{"formula": "Nb-Pt-Au compound NbPtAu", "sg": "Cmcm, no. 63", "xc": "r²SCAN", "mean imaginary part of the interband dielectric function from 800 to 2500 nm": 31}
{"formula": "Sc-Co-Ni-Ga compound Sc4Co2NiGa", "sg": "R-3m, no. 166", "xc": "r²SCAN", "mean imaginary part of the interband dielectric function from 800 to 2500 nm": 32}